With r2SCAN meta-GGA, we obtain for cubic Cu5 Y1 in F-43m a nearest neighbours (Cu–Cu) of 2.44 Å and a nearest neighbours (Y–Cu) of 2.90 Å. With r2SCAN meta-GGA, we obtain for hexagonal Al1 Pt2 Zr1 in P6₃/mmc a reflectance (450 nm) of 50 %, a reflectance (550 nm) of 38 %, a reflectance (633 nm) of 37 % and a reflectance (650 nm) of 37 %. With r2SCAN meta-GGA, we obtain for orthorhombic Ag1 Pd8 Sb2 in Immm a states at the Fermi level per eV per atom of its element (Pd 4d) of 0.23, a states at the Fermi level per eV per atom of its element (Ag 4d) of 0.070, a states at the Fermi level per eV per atom of its element (Sb 5s) of 0.073 and a states at the Fermi level per eV per atom of its element (Sb 5p) of 0.36. With r²SCAN + SOC, we obtain for tetragonal lithium yttrium borohydride (LiY(BH₄)₄) in P-42m a valence spin splitting of 0.00 meV and a conduction spin splitting of 32 meV. With r2SCAN meta-GGA, we obtain for monoclinic Cu2 Mn1 S1 Se3 Sn1 in Cm a quadrupole coupling size (S) of 17.6 MHz and a highest NQR line (S) of 8.81 MHz. Calculations on tetragonal Ba2 Cu1 Ga3 In4 in P-4m2 with r2SCAN meta-GGA yield a unscreened plasma energy of free electrons of 4.01 eV, a least unscreened plasma energy over polarisations of 2.89 eV, a lowest plasmon of 11.22 eV, a plasmonic quality −ε1/ε2 at 633 nm of 0.22, a sunlight absorbed by an opaque piece of 39 % and a daylight through a 10 nm film of 20 %. Calculations on monoclinic H2 P1 Rb1 in C2/c with r2SCAN meta-GGA yield a field gradient Vzz (H) of 1.76 ×10²¹ V/m², a field gradient's asymmetry (H) of 0.17, a quadrupole coupling size (H) of 0.122 MHz and a highest NQR line (H) of 0.096 MHz. With r2SCAN meta-GGA, we obtain for orthorhombic Ni1 Rh2 Zr3 in Cmmm an absorption of a small sphere in water (400 to 700 nm) of 17 μm²/μm³ and an absorption of a small sphere in water (700 to 1350 nm) of 5.7 μm²/μm³.